Computed values

InP (F-43m), As on P's site at the coherent twin boundary on (111), rotation twin, q = 0 | r2SCAN | Q_Bader(As), site nearest the fault plane: -0.87 e | nearest-neighbour distance of As at the site closest to the fault plane: 2.619 Å | Bader charge of As far from the fault: -0.87 e | nearest-neighbor distance of As far from the fault: 2.619 Å | ΔV_rel at a site remote from the fault plane: 5.1 Å^3
bixbyite In2O3, Mo-on-In substitution, 6-coordinate In site, mean In–O bond length 2.19 Å, spin-only moments 1 μB (charge +2) and 2 μB (charge +1), charge +2 in a higher-lying local minimum | r2SCAN (remark: from an extrapolated curve; such values missed their lab check) | Franck–Condon shift d_FC in charge state +1, from the geometry of charge state +2: 0.70 eV | Huang–Rhys factor S for relaxation in charge state +1 from the geometry of charge state +2: 13
HfF4(100) slab, reaction Hf(C2H5)* + 3 F* → Hf vacancy + HfF3(C2H5)(g) at a top Hf atom (originally bonded to 6 F), cell area 1.52 nm² | HSE06-D3(BJ)//r2SCAN+rVV10 (remark: not checked against measurements) | desorption energy of the volatile etch product: 3.38 eV
Nb(110) with a terrace Cl coverage of 4.9 nm⁻², etch step *NbO + *Cl → NbOCl(g) (the Nb is an adatom, and takes Cl from the terrace), cell area 1.23 nm² | transition-state theory on RPBE//r2SCAN+rVV10 (remark: not checked against measurements; its electronic state is in doubt; the products lie above the transition state; the saddle may be that of another motion) | decimal logarithm of the rate constant for surmounting the barrier (s⁻¹) at T = 25 °C: 7.5 | decimal logarithm of the rate constant for surmounting the barrier (s⁻¹) at T = 250 °C: 9.8 | decimal logarithm of the rate constant for surmounting the barrier (s⁻¹) at T = 600 °C: 11.0
AlOF in the amorphous phase, reaction Al* + 3 F* + 3 HBr(g) → Al vacancy + AlBr3(g) + 3 HF(g) at a top Al atom (originally bonded to 4 F and 2 O), restructured surface, 1.39 nm² supercell | r2SCAN+rVV10 (remark: this method missed its lab check on which materials etch; one site of one small amorphous model) | overall reaction energy per atom removed: 6.25 eV
the reaction Rh(acac)3* → Rh(CH3C(O)CC(CH3)O)(acac)2* + H* on Al/Rh-terminated RhAl(110), acac: acetylacetonate | harmonic transition-state theory on rev-vdW-DF2 (remark: this method missed its lab check on barriers) | log10 of the forward rate constant in s⁻¹ at 200 °C: 5.4 | log10 of the forward rate constant in s⁻¹ at 300 °C: 6.8 | log10 of the forward rate constant in s⁻¹ at 400 °C: 7.7 | reactive sticking coefficient at 300 °C (log10): -4.8
the aqueous cleavage of the Si-N bond of Si(NH2)F2-NHSiH3 (a cluster model of silicon nitride) by F⁻, 3 further explicit waters, etchant at 1 mol/L, associative path | ωB97M-V/C-PCM//B3LYP-D4 (remark: this method missed its lab check; in ωB97M-V/SMD it lies below a neighboring minimum, so is no barrier from that side) | ΔG(TS5) vs. separated reactants (H transfer, 25 °C): 3.4 kJ mol⁻¹
amorphous In-Ga-Zn oxide (In:Ga:Zn = 5:1:3), H atom (neighbours Ga at 1.66 Å (which has 4 O), In at 2.39 Å (3 O), In at 2.44 Å (5 O); nearest O at 2.61 and 2.71 Å) at an O vacancy holding two H (charge 0; as two H on metals; the missing O was bonded to 3 In and 1 Ga; nearest metals Ga at 1.9 Å, In at 2.3 Å, In at 2.3 Å, In at 2.4 Å and In at 3.5 Å) | HSE06 on r2SCAN geometries (remark: such values missed their lab check, which had only other elements; a learned potential made the glass) | ²H quadrupolar coupling constant (C_Q): 0.059 MHz | asymmetry η_Q of the quadrupole coupling tensor: 0.10
wurtzite GaN (P63mc), S-on-N substitution, in the q = +1 charge state | PBEsol | S–Ga interatomic distance (3 closest Ga neighbours): 2.23 Å | S–Ga bond-stretching stiffness for each of the 3 Ga atoms closest to S: 8.3 eV/Å² | 4th shortest S–Ga interatomic distance: 2.26 Å | spring constant along the line from sulfur to the 4th closest gallium atom: 7.1 eV/Å²
clean TiN (100) facet, reaction Ru(chd)(CO)3 → C9H7O3Ru* + H* (by C-H scission, on the surface's metal atoms; Ru(chd)(CO)3 = tricarbonyl(1,3-cyclohexadiene)ruthenium), supercell area of 1.16 nm² | optB88-vdW//r2SCAN+rVV10 (remark: not checked against measurements) | reaction energy to the adsorbed products relative to the separated reactants (annealed surface): -1.02 eV
Mo(110) (clean surface), ordered monolayer of the phosphonic acid C11H25O3P (R-PO(OH)2 → RPO3H* + ½ H2, R = undecyl), Γ = 3.58 molecules nm⁻², 1/cell | r2SCAN+rVV10 on rev-vdW-DF2 geometries (remark: this kind of calculation missed its lab check; such changes were mostly too negative) | work-function modification Δϕ due to the coating: -2.03 eV
dissociative ionization of gaseous CH2F into CHF + H⁺ + 2 e⁻ by electron impact | PBE0-D3(BJ)//ωB97X-D3(BJ) (remark: not checked against measurements) | thermochemical onset at 0 K: 17.88 eV